Calculated properties

[DFT-PBEsol] RuAgCuO4 (Imma), neutral Ag-on-Ru antisite, 28-atom cell: density of states N(E) averaged over approximately E_F ± 0.4 eV = 0.519 states/eV per atom, net μ_spin per cell = 0.000 μ_B, largest atomic spin magnetic moment = 0.000 μ_B, spin polarization near the Fermi level = -0.46 %